Calculated properties

LDA run on TiHf2CN2 (space group I4/mmm), in the unit cell of Hf2ZrCN2 finished: density of states within about 0.2 eV of the Fermi level = 0.304 states/eV per atom